Simulation summary

wurtzite AlN with 4.17% Ca and 2.08% V on the cation sublattice, σ = 0, monodomain, single SQS configuration, Al45Ca2VN48
functional: r2SCAN meta-GGA
remark: not checked against measurements
elastic constant C11: 373 GPa
elastic constant C12: 136 GPa
elastic constant C13: 110 GPa
elastic constant C33: 344 GPa
elastic constant C44: 112 GPa

Ga-Zn-O in the amorphous phase (Ga:Zn at. ratio 1:2), Zn atom (bonded to 4 O at 1.92 to 2.08 Å), defect-free, melt-quenched sample 1
functional: HSE06 on r2SCAN geometries
remark: such values missed their lab check; a learned potential made the glass
quadrupole coupling C_Q of ⁶⁷Zn: 23.0 MHz

gas-phase dissociative electron attachment e⁻ + In(SiMe3)Cl2 → InCl2⁻ + SiMe3
functional: ωB97M-V//ωB97X-D3(BJ)
remark: not checked against measurements
thermochemical threshold energy at 0 K: -0.39 eV

reaction MoCl4(g) + 3 SiH4(g) → MoSi2(s) + SiCl4(g) + 6 H2(g)
functional: r2SCAN+rVV10//rev-vdW-DF2
remark: this method missed its lab check, putting depositions too far uphill
electronic reaction energy: -4.33 eV
reaction free energy with each gas at 1 bar (200 °C): -5.62 eV
reaction free energy with each gas at 1 bar (300 °C): -5.85 eV
reaction free energy with each gas at 1 bar (400 °C): -6.10 eV

amorphous Si3N4 surface with 4.3 NH2 and 4.3 NH groups per nm², C atom (in C2H4O; bonded to H, O and C, and to N of the surface) of reacted MeCHO (inserted into a surface Si-N bond), coverage 0.86 × 10¹⁴ cm⁻²
functional: r2SCAN+rVV10
remark: one small patch, and a learned potential made the glass; the surface is metastable, as it has a lower form; other products may be lower
bond length C-H: 1.10 Å
bond length C-O: 1.44 Å
bond length C-C: 1.51 Å
bond length C-N (to the surface): 1.43 Å
height above the adsorbate-free surface's top heavy atom: 0.3 Å

SiMe3(NMe2) adsorbed on GaN(0001), with NH2 on three in four of the top Ga atoms and NH3 on the rest, intact molecule, surface coverage 0.95 nm^-2
functional: r2SCAN+rVV10
remark: the slab has an unscreened polarization field
shortest nonbonded distance from adsorbate H to surface H: 2.15 Å
largest change in Si-N bond length on adsorption: 0.023 Å
largest change in C-N bond length on adsorption: 0.012 Å

Ga-Zn-O in the amorphous phase (Ga:Zn at. ratio 1:1), Zn atom (neighbours O at 1.93, 1.97, 1.97 and 2.18 Å; nearest metal Ga at 2.92 Å; 3.25 Å from the defect) at an O vacancy (charge +1; the missing O was bonded to 2 Ga and 1 Zn; nearest metals Zn at 1.9 Å, Ga at 2.1 Å, Ga at 2.3 Å, Ga at 3.2 Å and Zn at 3.2 Å)
functional: LAK on r2SCAN geometries
remark: a learned potential made the glass; it may ionize in a larger cell; this form is never the stable one in HSE06
net s spin on the atom (in its PAW sphere): 0.005 electrons
net p spin on the atom (in its PAW sphere): 0.003 electrons
net d spin on the atom (in its PAW sphere): 0.004 electrons

di-sec-butylamine adsorbed on bare Cu(111), intact molecule, surface coverage 0.67 nm^-2
functional: vdW-DF2
remark: the same calculation in r2SCAN+rVV10 missed its lab check
adsorption energy (negative if bound): -0.73 eV

elemental silicon (Si), substitutional B impurity paired with a substitutional Se impurity (BSi–SeSi), charge +1, atom: B with 3 Si at 2.08 Å and 1 Se at 2.46 Å, part of the defect
functional: r2SCAN ΔSCF
remark: such values missed their lab check, which had only other elements; one k-point can split like atoms by about 0.3 eV; less sure, as charge may have moved towards the hole
core-level B 1s binding-energy shift (relative to B on Si's site at charge -1): 1.70 eV
final-state (screening) part of the B 1s shift (relative to B on Si's site at charge -1): -0.04 eV

amorphous InGaZnO4, O atom (bonded to 2 Ga and 1 Zn at 1.85 to 1.95 Å) (the higher in coupling of 2 such), defect-free, quenched sample 8
functional: r2SCAN with semicore states
remark: such values missed their lab check; a learned potential made the glass
quadrupole coupling C_Q of ¹⁷O: 4.85 MHz

amorphous In-Ga oxide (In:Ga = 1:2), metal atom (of those within 4 Å) whose 1s level changes most at interstitial H (charge +1)
functional: r2SCAN ΔSCF
remark: not checked against measurements; a learned potential made the glass; some sites include a lasting rearrangement of the glass
scatter (1σ) of the core-level Ga 2p binding-energy shift (over 7 sites where that is Ga): 0.24 eV

bare (10-10) face of AlN, surface Al atom (bonded to 3 N, and to F of the adsorbate; level with the adsorbate-free surface's top heavy atom; Al-N 1.81 to 1.90 Å, Al-adsorbate F 1.82 Å; one of 2 alike) beside intact adsorbed WF6, coverage 1.08 × 10¹⁴ cm⁻²
functional: HSE06 ΔSCF on r2SCAN+rVV10 geometries
remark: its lab check passed, but had no case like this; partly dissociated, with a bond stretched by over 18%; its calibration, in a metal, may not carry over; at best metastable, as a reacted form is lower
core-level Al 2p3/2 binding energy (from the vacuum level of the adsorbate-free surface, calibrated to one measured line): 78.32 eV

cleavage of the CH3–CH2 bond in gas-phase C2H5, parent molecule: ethyl radical
functional: r2SCAN-D4//ωB97X-D3(BJ)
remark: not checked against measurements
bond dissociation energy at 0 K: 4.03 eV

gas-phase dissociative electron attachment e⁻ + ZrCpCl3 → ZrCpCl2⁻ + Cl
functional: B2GP-PLYP-D3(BJ)//ωB97X-D3(BJ)
remark: not checked against measurements; a ground state's spin is unsure
thermochemical threshold energy at 0 K: 3.94 eV

PtSn4-type IrSn4, r²SCAN geometry, c < a < b setting
functional: r2SCAN + Boltzmann transport with a constant relaxation time
remark: this method missed its lab check on Hall coefficients for a constant mean free path
ordinary weak-field Hall coefficient at 295 K (negative if electron-like) (field along a): 3.18 ×10⁻¹⁰ m³/C
ordinary weak-field Hall coefficient at 295 K (negative if electron-like) (field along b): 6.48 ×10⁻¹⁰ m³/C
ordinary weak-field Hall coefficient at 295 K (negative if electron-like) (field along c): 5.64 ×10⁻¹⁰ m³/C
ordinary weak-field Hall coefficient at 295 K (negative if electron-like) (averaged over directions): 5.10 ×10⁻¹⁰ m³/C

regular near-interface Si–Si bond in SiO2/Si0.75Ge0.25(001) (Si0.75Ge0.25 pseudomorphic to Si), 1.6 Å into the Si0.75Ge0.25 from interface 1, total charge 0, reaction: Si-Si + HCl → Si-Cl + H-Si
functional: r2SCAN+rVV10
remark: one path at one site in one model; more than one step, with one saddle converged; not checked against measurements
energy of the transition state relative to the neutral site alone and HCl in the gas: 1.60 eV

gaseous Me2O, name: dimethyl ether
functional: CCSD(T)//ωB97X-D3(BJ)
vertical ionization energy: 10.20 eV
adiabatic ionization energy: 9.92 eV

the gas-phase dissociative electron attachment e⁻ + WCl5(OH2) → WCl5⁻ + H2O
functional: r2SCAN-D4//ωB97X-D3(BJ)
remark: not checked against measurements
thermochemical threshold energy at 0 K: -2.49 eV

hydroxyl-covered monoclinic HfO2(-111) with OH densities of 2.3 nm⁻² (terminal) and 2.3 nm⁻² (bridging), N atom (bonded to 2 C and Si, and to Hf of the surface) of intact adsorbed SiH(NMe2)3, coverage 0.76 × 10¹⁴ cm⁻²
functional: r2SCAN+rVV10
bond length N-C: 1.49 Å
bond length N-Si: 1.82 Å
bond length N-Hf (to the surface): 2.53 Å
height above the adsorbate-free surface's top heavy atom: 1.0 Å

gas-phase dissociative ionization e⁻ + c-C5F8 → C5F7 (SMILES F[C]1C(F)=C(F)C(F)(F)C1(F)F) + F⁺ + 2 e⁻, parent molecule: octafluorocyclopentene
functional: B2GP-PLYP-D3(BJ)//ωB97X-D3(BJ)
remark: this method's mean absolute error is over its lab check's limit
thermochemical threshold energy at 0 K: 21.85 eV

reaction Ru(acac)3(g) + Al(CH3)3(g) + 1/2 H2(g) → RuAl(s) + Hacac(g) + 1/2 CH3CHCHC(CH3)O(g) + 3/2 CH3CCC(CH3)O(g) + 3/2 HCHO(g) + 3/2 CH4(g) + 1/2 H2O(g), Hacac: acetylacetone (enol), acac: acetylacetonate
functional: rev-vdW-DF2
remark: this method missed its lab check, putting depositions too far uphill
electronic reaction energy: 2.37 eV
reaction free energy with each gas at 1 bar (200 °C): -0.96 eV
reaction free energy with each gas at 1 bar (300 °C): -1.61 eV
reaction free energy with each gas at 1 bar (400 °C): -2.25 eV

the gas-phase dissociation RhF4⁻ → RhF3 + F⁻
functional: ωB97M-V//ωB97X-D3(BJ)
remark: not checked against measurements
dissociation energy at 0 K: 4.32 eV

amorphous In-Ga-Zn-O (In:Ga:Zn = 3:1:1), O atom (neighbours In at 2.08 Å (which has 6 O), In at 2.17 Å (5 O), In at 2.18 Å (4 O); 2.82 Å from the defect) at an O vacancy (charge 0; the missing O was bonded to 3 In; nearest metals In at 1.9 Å, In at 1.9 Å, In at 2.0 Å, Ga at 3.5 Å and In at 3.8 Å)
functional: LAK on r2SCAN geometries
remark: such values missed their lab check; a learned potential made the glass
quadrupole coupling C_Q of ¹⁷O: 4.95 MHz
field-gradient asymmetry η: 0.66

hexagonal LaRhSn in P-62m, no. 189, relaxed using the r2SCAN functional
functional: r2SCAN + Boltzmann transport with a constant relaxation time
remark: this method missed its lab check on Hall coefficients for a constant mean free path
ordinary weak-field Hall coefficient at 295 K (negative if electron-like) (field along a): -0.800 ×10⁻¹⁰ m³/C
ordinary weak-field Hall coefficient at 295 K (negative if electron-like) (field along c): 6.86 ×10⁻¹⁰ m³/C
ordinary weak-field Hall coefficient at 295 K (negative if electron-like) (averaged over directions): 1.75 ×10⁻¹⁰ m³/C

inner-sphere complex formation in water ([ZrCl(H2O)7]³⁺ + Cl⁻ ⇌ [ZrCl2(H2O)6]²⁺ + H2O)
functional: PBE0-D3(BJ)/SMD//B3LYP-D4 with no outer waters
remark: the same calculation in ωB97M-V/SMD missed its lab check; the method's mean absolute error on like measurements is 8.8 log units
log10 of the binding constant at 25 °C: 10.0

the Σ39 (111) twist grain boundary in fcc Rh
functional: r2SCAN + Landauer transport
remark: this method missed its lab check
specific resistance: 0.293 fΩ m²
mean electron reflection probability: 39.3 %
Landauer conductance per area: 1.340 ×10¹⁵ S/m²

CHCHCHC* → CHCHC* + CH* on Co/Si-terminated CoSi(100)
functional: optB88-vdW//rev-vdW-DF2
remark: the same calculation in rev-vdW-DF2 missed its lab check
activation barrier from the adsorbed reactant: 1.45 eV

cubic indium monoantimonide (InSb) in F-43m, no. 216, 1/2[1-10](111) slip, shuffle plane, 2% in-plane biaxial compression
functional: HSE06 on r2SCAN geometries
remark: not checked against measurements; the cell has little or no gap
unstable stacking fault energy (also relaxed sideways): 689 mJ/m²

4H-carborundum, C-site Cl paired with interstitial O (Cl_C–O_i), lowest formation energy configuration for each q
functional: HSE06 hybrid DFT
remark: not checked against measurements
relaxation volume (charge +1, Fermi level at the valence band top): 18.3 Å³
relaxation volume (charge +1, Fermi level at the conduction band bottom): 18.6 Å³
slope of the formation energy with tensile biaxial strain in the (001) plane (charge +1, Fermi level at the valence band top): -469 meV/%
slope of the formation energy with tensile strain under uniaxial stress along [100] (charge +1, Fermi level at the valence band top, minimum over orientations): -231 meV/%
slope of the formation energy with tensile strain under uniaxial stress along [100] (charge +1, Fermi level at the valence band top, maximum over orientations): -95 meV/%

intermediate in the aqueous cleavage of the Si-O bond of SiF3-OSi(OH)F2 (a cluster model of SiO2) by acid hydrolysis with H3O⁺, 3 further explicit waters, etchant at 1 mol/L, associative path; at this point: adduct
functional: ωB97M-V/SMD//B3LYP-D4
Si-O Wiberg bond order (bond to the leaving group): 0.65
intrinsic atomic orbital charge on the central Si: 2.07 e
intrinsic atomic orbital charge on the leaving O: -1.03 e

free-standing (111) slab of polar orthorhombic (Pca21) ZrO2 with 5 cation layers, bulk P along [001], H2O surface density of 6 per 46 Å² on each of the two faces
functional: r2SCAN on r2SCAN+rVV10 geometries
remark: not checked against measurements
energy of the crystal that it was cut from relative to the bulk monoclinic (P21/c) phase: 50.0 meV per cation

the gas-phase reaction cymene → cyclo[C(CH3)CHCHC(CHCH3)CHCH] + CH3, cymene: p-cymene
functional: RPBE//PBE0-D3(BJ)
reaction enthalpy at 298 K: 265.3 kJ/mol